According to SevenNet-l3i5 (machine-learned potential), MoBaPO6 (P312) (remark: not the ground state) has a Hill shear modulus of 36.41 GPa, an isotropic Young's modulus in the Voigt–Reuss–Hill (VRH) scheme of 98.23 GPa, an elastic stiffness c11 of 217.1 GPa, an elastic stiffness c12 of 133.6 GPa, an elastic stiffness c13 of 55.47 GPa and an elastic stiffness c33 of 126.7 GPa.
According to HISS, Zn3Cd4S5Te2 (R3m) has a computed band gap E_g of 0.85 eV.
According to MACE-MPA-0 (machine-learned potential), AuMoTi2 (Fm-3m) has a Hill shear modulus of 52.38 GPa, an isotropic Young's modulus in the Voigt–Reuss–Hill (VRH) scheme of 144.0 GPa, an elastic stiffness c11 of 244.7 GPa, an elastic stiffness c12 of 164.8 GPa, an elastic stiffness c44 of 62.79 GPa and a polycrystalline Poisson's ratio ν (Hill average) of 0.375.
At the r²SCAN level, OsYGe3 (I4mm) shows a lowest q = 0 optical phonon frequency ν_opt (minus sign if imaginary) of 88.51 cm-1.
According to optB88-vdW, Hf2MgC (P6_3/mmc) has a ΔE_f of -0.53 eV per atom.
At the HSE06 level, Hf3CaSrO8 (Cm) shows a computed band gap E_g of 5.89 eV.
At the PBEsol level, SnPdZr (P6_3mc) shows a ΔE_f of -0.80 eV per atom.
At the LDA level, CdCsAs (C2/m) shows a computed band gap E_g of 0.49 eV.
At the vdW-DF-cx level, Si3Ge (Fm-3m) shows a ΔE_f of 0.44 eV per atom.
According to AM05, NbCrBa2SO5 (I4mm) (remark: not the ground state) has a largest local magnetic moment (spin contribution) of 2.758 Bohr magnetons.
According to PET-OMat-S (machine-learned potential), Al5MoSc2 (I4mm) has a lowest q = 0 optical phonon frequency ν_opt (minus sign if imaginary) of 66.64 cm-1.
According to GW (G₀W₀@r²SCAN), h-boron nitride (P6_3/mmc) (+2.4% [11-20]/[0001] shear strain) has a computed band gap E_g of 6.04 eV. As measured, unstrained BN (hexagonal, P63/mmc) has a band gap of 6.4 eV (approximate).
At the MACE-MPA-0 (machine-learned potential) level, PdK2ClBr3 (Amm2) shows a ΔE_f of -1.37 eV per atom.
At the HSE06 level, CdPb4S5 (R-3m) shows a lowest q = 0 optical phonon frequency ν_opt (minus sign if imaginary) of 31.51 cm-1.
At the PET-OMat-S (machine-learned potential) level, Nb4Ta3 (I4/mmm) ((110)-plane biaxial strain: +1.5%) (remark: without LO-TO splitting) shows an ω_max(Γ) of 193 cm-1.
At the LDA level, GaLuO3 (R-3c) shows a computed band gap E_g of 3.81 eV.